{"compound": "YCoRuGe2", "space_group": "I-4m2, #119", "method": "PBEsol+DMFT", "largest lasting magnetic moment of any d shell in the paramagnetic regime [Bohr magnetons]": 0.078, "maximum short-time (τ = 0) d-shell moment [Bohr magnetons]": 1.447}
{"compound": "Cr2Mn", "system": "(0001) film, about 12 Å thick ({111} on the underlying cubic axes), with Mo for the outermost Cr", "method": "PBEsol+DMFT", "largest lasting magnetic moment of any d shell in the paramagnetic regime [Bohr magnetons]": 0.735, "maximum short-time (τ = 0) d-shell moment [Bohr magnetons]": 2.108, "mass enhancement m*/m": 1.439}
{"compound": "(100) Co2NiCu surface", "space_group": "I-4m2, #119", "system": "5.3 Å film", "method": "PBEsol+DMFT", "largest lasting magnetic moment of any d shell in the paramagnetic regime [Bohr magnetons]": 1.567, "maximum short-time (τ = 0) d-shell moment [Bohr magnetons]": 1.830, "mass enhancement m*/m": 4.513}
{"compound": "(110) Mg4MnPd5 surface", "space_group": "P4/mmm, #123", "system": "4.3 Å film", "method": "PBEsol+DMFT", "remark": "not the ground state", "largest lasting magnetic moment of any d shell in the paramagnetic regime [Bohr magnetons]": 3.983, "maximum short-time (τ = 0) d-shell moment [Bohr magnetons]": 4.033}
{"compound": "stannite copper cobalt germanium sulfide", "system": "Zn(Cu) defect, 1 in 8", "method": "PBEsol+DMFT", "remark": "not the ground state", "largest lasting magnetic moment of any d shell in the paramagnetic regime [Bohr magnetons]": 2.779, "maximum short-time (τ = 0) d-shell moment [Bohr magnetons]": 2.836}
{"compound": "ZrVI6", "space_group": "P-31m, #162", "system": "Te(I) defect, 1 in 18", "method": "PBEsol+DMFT", "remark": "not the ground state", "largest lasting magnetic moment of any d shell in the paramagnetic regime [Bohr magnetons]": 3.027, "maximum short-time (τ = 0) d-shell moment [Bohr magnetons]": 3.178}
{"compound": "MnCoNi2", "space_group": "P4/mmm, #123", "method": "PBEsol+DMFT", "largest lasting magnetic moment of any d shell in the paramagnetic regime [Bohr magnetons]": 2.984, "maximum short-time (τ = 0) d-shell moment [Bohr magnetons]": 3.296}
{"compound": "HMnNiO3", "space_group": "Cmc2_1, #36", "system": "Au(Mn) defect, 1 in 4", "method": "PBEsol+DMFT", "largest lasting magnetic moment of any d shell in the paramagnetic regime [Bohr magnetons]": 3.913, "maximum short-time (τ = 0) d-shell moment [Bohr magnetons]": 3.992}
{"compound": "RuCoPbO6", "space_group": "P312, #149", "method": "PBEsol+DMFT", "largest lasting magnetic moment of any d shell in the paramagnetic regime [Bohr magnetons]": 1.156, "maximum short-time (τ = 0) d-shell moment [Bohr magnetons]": 1.979}
{"compound": "Mn2CoZn", "system": "thin (110)-oriented layer, about 8 Å thick", "method": "PBEsol+DMFT", "largest lasting magnetic moment of any d shell in the paramagnetic regime [Bohr magnetons]": 3.634, "maximum short-time (τ = 0) d-shell moment [Bohr magnetons]": 3.761}
{"compound": "Ti3ZrO", "space_group": "Pm-3m, #221", "method": "PBEsol+DMFT", "largest lasting magnetic moment of any d shell in the paramagnetic regime [Bohr magnetons]": 0.148, "maximum short-time (τ = 0) d-shell moment [Bohr magnetons]": 1.620, "mass enhancement m*/m": 1.192}
{"compound": "gamma2-Mn5Al8", "space_group": "R3m", "method": "PBEsol+DMFT", "largest lasting magnetic moment of any d shell in the paramagnetic regime [Bohr magnetons]": 2.336, "maximum short-time (τ = 0) d-shell moment [Bohr magnetons]": 2.862}